Calculated properties

compound	symmetry	case	theory	remark	result
diamond cubic Si	Fd-3m	(001) surface, 8.2 Å film, hydrogen-capped	PBE	doubtful: it includes the strain energy of another functional's geometry	surface energy referenced to the bulk and molecular H₂ 0.455 J m⁻²
Ta2Nb3N5	C2	-	PBE	without LO-TO splitting	ω_max(Γ) 558 cm-1
GaInPAs	I2₁2₁2₁	-	PBE+D4	-	V/N 24.0 Å³ per atom
tetragonal TiSrO₃	-	In_Ti center, 1 in 8	PBEsol	-	a-axis lattice constant 5.539 Å; cell parameter along the c axis 7.898 Å; doped-site bond distance d_avg, averaged over the 6 nearest neighbours 2.099 Å; volumetric strain based on volume per atom 2.670 %